Computed values

Within rev-vdW-DF2//r2SCAN+rVV10, tetrakis(dimethylamido)zirconium adsorbed on a full inhibitor layer of (dimethylamino)trimethylsilane (bound by SiMe3(NMe2) + H* → SiC3H9* + C2H7N; 2.8 per nm²) on amorphous SiO2 with 4.1 OH per nm² (1.45 nm² cell) (remark: not checked against measurements; one patch of a glass that a learned potential made; the slab has a lower form) is found to have an adsorption energy for molecular (undissociated) adsorption, negative if favourable of -0.61 eV. H2O adsorbed on a full inhibitor layer of CF3COOH (bound by CF3COOH + NH2* → C2O2F3* + NH3; 3.4 per nm²) on NH2/NH-terminated amorphous Si3N4 (4.3 NH2/nm², 4.3 NH/nm²) (A = 1.16 nm² per cell) was studied in r2SCAN+rVV10 (remark: this method missed its lab check on layers' densities and losses; one patch of a glass that a learned potential made; the slab has a lower form), where its adsorption energy for molecular (undissociated) adsorption, negative if favourable equals -0.61 eV. Bis(dimethylamino)dimethylsilane adsorbed on amorphous Al2O3 with 7.2 OH per nm² (1.11 nm² cell) was studied in ωB97M-V//r2SCAN+rVV10 (remark: not checked against measurements; one patch of a glass that a learned potential made; the slab has a lower form), where its adsorption energy for molecular (undissociated) adsorption, negative if favourable equals -1.52 eV. Within r2SCAN+rVV10, bis(cyclopentadienyl)ruthenium adsorbed on a full inhibitor layer of acetic acid (bound by AcOH → C2H3O2* + ½ H2; 5.6 per nm²), less one molecule per cell, on clean (100) surface of TiN (A = 1.78 nm² per cell) (remark: not checked against measurements) is found to have an adsorption energy for molecular (undissociated) adsorption, negative if favourable of -1.12 eV. Within rev-vdW-DF2//r2SCAN+rVV10, benzotriazole adsorbed on amorphous HfO2 surface bearing 6.7 OH groups per nm² (A = 1.19 nm² per cell) (remark: not checked against measurements; one patch of a glass that a learned potential made) is found to have an adsorption energy for molecular (undissociated) adsorption, negative if favourable of -1.40 eV. Within ωB97M-V//r2SCAN+rVV10, tetrakis(ethylmethylamido)hafnium adsorbed on amorphous Ta2O5 surface bearing 4.7 OH groups per nm² (A = 1.27 nm² per cell) (remark: not checked against measurements; crowded by its periodic images; one patch of a glass that a learned potential made; the slab has a lower form) is found to have an adsorption energy for molecular (undissociated) adsorption, negative if favourable of -2.23 eV. Within optB88-vdW//r2SCAN+rVV10, bis(cyclopentadienyl)ruthenium adsorbed on clean (111) surface of copper (A = 0.88 nm² per cell) (remark: not checked against measurements) is found to have an adsorption energy for molecular (undissociated) adsorption, negative if favourable of -0.68 eV. Within rev-vdW-DF2//r2SCAN+rVV10, bis(cyclopentadienyl)dimethylhafnium adsorbed on a full inhibitor layer of ethanol (bound by EtOH → C2H5O* + ½ H2; 6.7 per nm²), less one molecule per cell, on clean (110) surface of tungsten (A = 1.48 nm² per cell) (remark: not checked against measurements; the reference layer relaxed to a lower form) is found to have an adsorption energy for molecular (undissociated) adsorption, negative if favourable of -0.56 eV.